First-principles data

Calculations on an O vacancy near the interface of amorphous Al2O3 on amorphous SiO2 (5.9 Å into the amorphous SiO2 from interface 1, at a site bonded to 2 Si) with r2SCAN (remark: one site in one model; not converged with the cell's size; the same calculation in HSE06 missed its lab check) yield an ε(+2/+1) − E_VBM, a-Al₂O₃ of 1.48 eV and an ε(+1/0) − E_VBM, a-Al₂O₃ of 1.65 eV.